DFT results

Q: What does PW91 give for orthorhombic iron monoboride (#62) (non-spin-polarized)?
A: The calculated bandgap is 0.0 eV.
Experiment gives FeB (Pnma) a band gap of 0 eV (a metal, no gap).

Task: estimate the GGA-PBEsol result for trigonal Ga$_{3}$AlAs$_{4}$ (#156).
Answer: calculated bandgap 0.6 eV
As measured, Ga0.75Al0.25As (alloy, F-43m) has a band gap of 1.81 eV (film, 300 K, direct, reflectivity).

Q: What does DFT-LDA give for Pb2SnTiO6 (Pmm2) (on the lattice of Ba2SnTiO6)?
A: The calculated bandgap is 1.8 eV.

Task: estimate the AM05 result for orthorhombic SnGe$_{3}$O$_{8}$ (#65).
Answer: calculated bandgap 0.8 eV

Task: estimate the GW (G₀W₀@PBE) result for zinc-blende ZnO.
Answer: calculated bandgap 1.6 eV
In the lab, it shows a band gap of 3.27 eV (zinc blende).

Task: estimate the GGA-PBE result for BiCuSeO (P4/nmm) (at 8 GPa).
Answer: calculated bandgap 0.5 eV
When BiCuSeO (ZrSiCuAs type, P4/nmm) at ambient pressure is measured, the band gap is 0.8 eV (indirect).

Task: estimate the WC result for FeCoNi (P2/m) (+1.6% uniaxial strain along [001], other dimensions held).
Answer: calculated bandgap 0.0 eV

Task: estimate the HSE06@PBE result for tetragonal Cs$_{3}$ZnCl$_{5}$ (#140) (+3% strain applied along the [110] axis).
Answer: calculated bandgap 5.8 eV